DFT (LDA) run on LiNaO6Ta2 (R3, rhombohedral), R3-ordered, unlike-pair fraction 50% (remark: doubtful: it includes the strain energy of another functional's geometry) finished: total energy with respect to the R3 configuration with 100% unlike-atom pairs = 169.5 meV per atom